CdBe4Te5 (I-4m2) by r2SCAN => density 5.248 g/cm³, mean distance to the nearest neighbour 2.498 Å, lattice constant a 4.093 Å, lattice constant c 29.71 Å, mean distance from the Be site to its 4 nearest neighbours 2.470 Å
Mg4Hg2Te5S (#1) by PBEsol => highest zone-centre vibration of the computed cell 320.7 cm⁻¹, energy of mixing from Mg2HgTe3 and Mg2HgS3 in the Cc structure 27.96 meV/atom
BaMgTeSe (#6) by DSH => computed band gap 2.8 eV
Be2Sn2P3As (#5), +2.4% biaxial strain in the (001) plane, other dimensions held by r2SCAN => mean distance to the nearest neighbour 2.322 Å, shortest distance from As to its first shell of neighbours 2.310 Å, longest distance from As to its first shell of neighbours 2.310 Å
InSn (#123), +2% uniaxial strain along [100] by r2SCAN (remark: doubtful: the k-mesh, or the interpolation on it, may be too coarse; without LO-TO splitting) => highest zone-center phonon frequency 80 cm⁻¹
calcite-type NaNO3 by HSE06 => formation energy -0.9 eV per atom [measured: formation enthalpy = -467.85 kJ/mol (298 K)]
PtAg3 (#221), +1% uniaxial strain along [111] by MS-PBEl => density of states within about 0.2 eV of the Fermi level 0.338 states/eV per atom, mean Fermi velocity 8.371 10⁵ m/s, energy relative to the unstrained cell 0.640 meV/atom, uniaxial stress, positive in tension 1.413 GPa
CaMg2NP (#123) by HSE06 => formation energy -0.9 eV per atom
MgH2CdO2Cl2 (#156) by PBEsol (remark: without LO-TO splitting) => highest zone-center phonon frequency 3579 cm⁻¹
MgGeN2 (#160) by PET-OMat-S (machine-learned potential) (remark: without LO-TO splitting) => highest zone-center phonon frequency 784 cm⁻¹
MnIn2S2Se2 (#1) by M08-HX => net magnetic moment 0.7 μB per atom
ZnCd4SSe4 (#44) by PBEsol => formation energy -0.6 eV per atom
BaScAgTe2Se (#63) by PET-MAD-S 1.6 (machine-learned potential) => formation energy -1.5 eV per atom
In5GaP5As (#156), +2% biaxial strain in the (11-20) plane by HSE06 => computed band gap 0.7 eV
BeZn3SeTe3 (#25) by PET-OMat-S (machine-learned potential) => lowest optical phonon at the zone centre (negative if imaginary) 48.09 cm⁻¹
Zr3Pt3GeSi2 (#44) by HSE06 => highest zone-centre vibration of the computed cell 324.4 cm⁻¹
ε-Au3In, +0.75% biaxial strain in the (001) plane by HSE06 => computed band gap 0.0 eV
RbScSe2 (#166) by LDA => computed band gap 1.1 eV
TaNb2Sb3 (#44), at 3 GPa by HSEsol => volume 20 Å³ per atom
La2CuNi2 (#71) by r2SCAN => resistivity at 300 K 76 μΩ cm
Ti6Al2N (#164) by LDA => volume 14 Å³ per atom
HfScCu (#123) by PBEsol => volume 18 Å³ per atom
Ca2Al3InO8 (Pm) by r2SCAN+D4 => mean electronic relative permittivity 3.279, long-wavelength refractive index (mean over directions) 1.811
wurtzite BeSe (#186) by PBEsol on HSE06 bands with spin–orbit coupling (remark: doubtful) => electron mobility at 300 K (mean over directions) 491.6 cm²/(V s), electron mobility at 300 K (in the basal plane) 400.8 cm²/(V s), electron mobility at 300 K (along c) 673.2 cm²/(V s)
Zn2InNO2 (Cmc21) by r2SCAN (remark: without LO-TO splitting) => highest zone-center phonon frequency 598 cm⁻¹
MnFeAl2 (#123) by r2SCAN+SOC => computed band gap 0.0 eV
CsRb2Na3P2 (#166) by r2SCAN => mean electron effective mass 0.17 electron masses
WRu2Pd (#123) by SevenNet-0 (machine-learned potential) (remark: without LO-TO splitting) => highest zone-center phonon frequency 169 cm⁻¹
Hg4CdSeTe4 (#160) by Stillinger-Weber (force field) => elastic constant C44 14.49 GPa, Poisson's ratio (Hill average) 0.337, longitudinal speed of sound in a polycrystal 2.924 km/s, transverse speed of sound in a polycrystal 1.451 km/s, elastic Debye temperature 151.8 K
ScInSb2S6 (#160), +1.5% biaxial strain in the (0001) plane by HSE06 => computed band gap 1.1 eV
TaVB4 (P6/mmm) by PBEsol => resistivity from phonons at 300 K (in the basal plane) 9.452 μΩ cm, resistivity from phonons at 300 K (along c) 11.83 μΩ cm, electron-phonon coupling constant λ 0.471, electrons' mean free path at 300 K 7.735 nm
CrGe (#198), +1.5% biaxial strain in the (001) plane, other dimensions held by r2SCAN => density of states within about 0.2 eV of the Fermi level 0.478 states/eV per atom, spin polarisation near the Fermi level -62.68 %, largest spin moment on one atom 2.101 μB, energy relative to the unstrained cell 5.943 meV/atom, mean in-plane stress, positive in tension 4.644 GPa